- α-SnWO$_{4}$ (010) grown on layered LiNbO$_{2}$ (0001): r²SCAN+rVV10 with HSE06 band edges valence offset (film less substrate) -1.57 eV, conduction offset (film less substrate) -2.15 eV
- Pu2C3-type Y$_{2}$C$_{3}$ (110) on top of perovskite SrBiO$_{3}$ (010): r²SCAN+rVV10 shortest distance across 2.07 Å, interface dipole -0.75 eV